DFT results

[MS-PBEl] Mg₂HgZnTe₄ (No. 115), Cd_Zn, 1 of 4 replaced (remark: doubtful: it includes the strain energy of another functional's geometry): energy of substitution = -0.16 eV
[rVV10] ZnAs₂F₁₂ (No. 2), O_F (site 6 of 6), 1 of 36 replaced: energy of substitution = 3.25 eV
[PET-OMat-S (machine-learned potential)] Hf₂FeIr (No. 225), Zr_Hf, 1 of 16 replaced: energy of substitution = 0.23 eV
[HSE06 hybrid DFT] Mg₂Sc₃MnS₈ (No. 166), Na_Mg, 1 of 4 replaced (remark: doubtful: it includes the strain energy of another functional's geometry): energy of substitution = 1.75 eV
[r2SCAN+D3(BJ)] KNbO₃ (No. 6), La_Nb, 1 of 6 replaced: energy of substitution = 4.42 eV
[SevenNet-l3i5 (machine-learned potential)] PbO2 (Pnma), Br substituting for O (4-fold site), 1 in 16: energy of substitution = 1.60 eV
[r2SCAN meta-GGA] FeNbGe₂ (No. 129), substitutional vanadium impurity at the Nb site, 1 of 8 replaced: energy of substitution = 0.72 eV
[r2SCAN meta-GGA] Ca₂IrRhGe₄ (No. 38), Bi_Ge (next to 1 Ge, 2 Ir and 1 Rh), 1 of 16 replaced: energy of substitution = 0.70 eV
[AM05] Ta₃B₂ (No. 127), Au_Ta (12-fold site), 1 of 18 replaced (remark: doubtful: it includes the strain energy of another functional's geometry): energy of substitution = 1.60 eV
[DFT (PBEsol)] monoclinic Nb6C5 (C2/m), V substituting for Nb (site 1 of 2), 1 in 18: energy of substitution = 0.51 eV
[DFT (PBEsol)] ScAl₂GaO₆ (No. 146), Sn_Al (site 2 of 2), 1 of 8 replaced: energy of substitution = 5.75 eV
[DFT (PBEsol)] Sr₃PdP₄ (No. 71), Ca_Sr (8-fold site), 1 of 12 replaced: energy of substitution = 0.17 eV
[r2SCAN meta-GGA] post-perovskite MgGeO₃, Co_Ge, 1 of 6 replaced (remark: doubtful: the cell isn't fully relaxed): energy of substitution = 2.18 eV
[HSE06 hybrid DFT] NbCoAl (I4mm), V substituting for Nb, 1 in 9 (remark: doubtful: it includes the strain energy of another functional's geometry): energy of substitution = 0.18 eV
[r2SCAN meta-GGA] RuNi2Al3 (P-3m1), Si substituting for Al (next to 6 Ni and 2 Ru), 1 in 18: energy of substitution = 0.46 eV
[rev-vdW-DF2] Hf₃Ge₂ (No. 127), Ca_Hf (4-fold site), 1 of 18 replaced (remark: doubtful: it includes the strain energy of another functional's geometry): energy of substitution = 1.39 eV
[TM] Pt₅Se₆Te₄ (No. 164), Nb_Pt (next to 3 Se and 3 Te), 1 of 20 replaced (remark: doubtful: it includes the strain energy of another functional's geometry): energy of substitution = 0.11 eV
[vdW-DF2] stannite Cu₂CdGeSe₄ (No. 121), Hg_Cd, 1 of 5 replaced (remark: doubtful: it includes the strain energy of another functional's geometry): energy of substitution = 1.21 eV
[optB88-vdW] LaIr₂Al₃ (No. 191), Sr_La, 1 of 6 replaced (remark: doubtful: it includes the strain energy of another functional's geometry): energy of substitution = 0.69 eV
[r2SCAN+rVV10] Fe3Co5 (P4mm), Cr substituting for Fe (site 1 of 3), 1 in 12 (remark: doubtful: it includes the strain energy of another functional's geometry): energy of substitution = 0.98 eV
[HSE06 hybrid DFT] Ti₅CuSb₃ (No. 193), Ge_Sb, 1 of 12 replaced: energy of substitution = -0.05 eV
[DFT-LDA] BaCaZnSb₂ (No. 36), Bi_Sb (8-fold site), 1 of 12 replaced (remark: doubtful: it includes the strain energy of another functional's geometry): energy of substitution = 0.39 eV
[PET-OMAD-S (machine-learned potential)] PdAu₃Ag₅Sn₃ (No. 156), In_Pd, 1 of 4 replaced: energy of substitution = 0.03 eV
[WC] La2Rh3AuSb4 (C222), Zr substituting for La, 1 in 6 (remark: doubtful: it includes the strain energy of another functional's geometry): energy of substitution = 2.69 eV